First-principles data

clean (111) surface of Cu₂O, reacted Si2Cl6 (split into Cl4Si2 (on Cu and O) and 2 × Cl (on Cu)), at a coverage of 0.81/nm²; r2SCAN on r2SCAN+rVV10 geometries (remark: another termination may be more stable; the surface is metastable, as it has a lower form; other products may be lower); change in vacuum level on adsorption (after minus before): 0.30 eV
aluminum nitride (AlN), Zn_Al-Li_Al, charge 0, spin 3/2, about Cs symmetry, nucleus: N with 3 Al at 1.86 to 1.87 Å and 1 Li at 2.02 Å, 3.29 Å from the atom with the most spin; HSE06; ¹⁴N isotropic hyperfine coupling constant: 5.21 MHz; ¹⁴N anisotropic hyperfine constant b (A∥ = a + 2b): 2.27 MHz; ¹⁴N nuclear quadrupole coupling constant: 0.69 MHz; EFG asymmetry parameter η: 0.02; local spin population from Voronoi analysis: 0.180 electrons; N_s↑ − N_s↓ in the atom's PAW sphere: 0.008 electrons
the reaction Hf(NH3)(Cp)* → Hf(NH2)(Cp)* + H* on Hf/N-terminated HfN(100); RPBE//rev-vdW-DF2 (remark: this method puts whole depositions too far uphill); surface reaction energy ΔE, each adsorbate in its own cell: -1.91 eV
NbN (Fm-3m), in compression along [100], other stresses relaxed; r2SCAN (remark: in r2SCAN the structure is unstable, or nearly so, even before it's strained); transverse strain perpendicular to the loading direction and to [010] at 27% compressive strain: 22.2 %; transverse strain perpendicular to the loading direction and to [010] at 28% compressive strain: 23.8 %